Q: What does DFT-HSE06 give for the (110) face of Mg2PtSn (P4/mmm, no. 123) (4.4 Å film) (remark: doubtful)?
A: The DOS within ~0.2 eV of EF is 0.190 states/eV per atom.

Q: What does rev-vdW-DF2 give for the (100) surface of Ca3Ag2Zn (Cmmm) (7.7 Å film)?
A: The work function φ is 3.12 eV.

Q: What does DFT-PBEsol give for a Hf substitutional on Zr (Hf_{Zr}) (3-fold site) in Zr3C2Sn (P63/mmc, no. 194) (1 in 18)?
A: The substitution energy E_sub is 0.05 eV.

Q: What does r²SCAN+rVV10 give for the (110) face of MoMnIrSi (F-43m, no. 216) (8.4 Å film) (remark: doubtful: it includes the strain energy of another functional's geometry)?
A: The surface energy σ is 2.63 J m⁻².

Task: estimate the DFT-HSE06 result for Rb4Cu3AuO8 (Cm, no. 8).
Answer: average distance d_avg from Cu to the 4 nearest atoms 1.821 Å and average distance d_avg from Au to the 4 nearest atoms 1.991 Å

Q: What does r²SCAN+SOC give for the (001) surface of Ca3Ir2Zn3 (Cmcm) (14.8 Å film)?
A: The calculated band gap is 0.00 eV.

Task: estimate the DFT-PBEsol result for Y2RuNi3Ga4 (P-4m2, no. 115).
Answer: DOS within ~0.4 eV of EF 0.605 states/eV per atom

Q: What does DFT-r2SCAN give for the (100) face of K3OBr (P4/mbm, no. 127) (18.2 Å film)?
A: The surface energy σ is 0.30 J m⁻².

Q: What does OFR2 give for NbFeIr2 (P4/mmm)?
A: The DOS within ~0.4 eV of EF is 0.710 states/eV per atom, the near-EF spin polarization is -16.32 % and the largest local spin magnetic moment μ_spin is 1.687 μB.

Q: What does GW (G₀W₀@PBEsol) give for a neutral native Mo interstitial (Mo_{i}) in WMoS3Se (Cm, no. 8) (36-atom cell) (remark: doubtful)?
A: The calculated largest eigenvalue gap in the neighborhood of the Fermi level is 0.406 eV and the calculated occupied-unoccupied gap is 0.406 eV.

Task: estimate the DFT-PBEsol result for Ba4Sn2Bi5 (P-1, no. 2).
Answer: DOS within ~0.4 eV of EF 0.501 states/eV per atom

Task: estimate the TM result for a neutral Si-site vacancy (V_{Si}) (site 4 of 5) in ordered Si0.5Ge0.5 (Pmm2, no. 25) (64-atom cell, Ge-rich) (remark: doubtful: it includes the strain energy of another functional's geometry).
Answer: E_form 3.16 eV

Q: What does vdW-DF2 give for the (010) face of Cd4HgS3Se2 (R3m, no. 160) (4.2 Å film)?
A: The electron affinity (EA) is 3.93 eV.

Q: What does DFT-PBEsol give for coulsonite (FeV2O4)?
A: The length of lattice vector a is 8.290 Å.
When it is measured, a = 8.49 Å (H1_1 (spinel type), diffraction).

Q: What does DFT-HSE06 give for a neutral As-site vacancy (V_{As}) in La6Sb3As2Te (C2/m, no. 12) (36-atom cell, from the pure elements) (remark: doubtful: it includes the strain energy of another functional's geometry)?
A: The E_form is 4.07 eV.

Task: estimate the HSEsol+SOC result for the (100) face of MgAuZn2 (I-4m2, no. 119) (8.1 Å film) (remark: doubtful).
Answer: work function φ 4.11 eV